First-principles data

the reaction Rh(cod)(Cp)* + O* → Rh(cyclo[CCHCHCHCH])(cod)* + OH* on Rh(100) (cod: 1,5-cyclooctadiene) was studied in optB88-vdW//rev-vdW-DF2 (remark: this method puts whole depositions too far uphill; an adsorbate's ring lies on the surface, and has nearly left its metal), where its reaction energy relative to isolated adsorbed species, without coadsorbate interactions equals -2.22 eV. Within optB88-vdW on rev-vdW-DF2 geometries, an ordered monolayer of the alkyne C6H10 (C-H* + R-C≡CH → C-CH=CHR*, R = butyl) on diamond(111) fully terminated by H, one H per top-layer C atom (grafting density 3.65 molecules/nm², 1 per simulation cell) (remark: not checked against measurements) is found to have a SAM formation energy per molecule vs the unfunctionalized surface and gas-phase precursor (negative if exothermic) of -1.58 eV.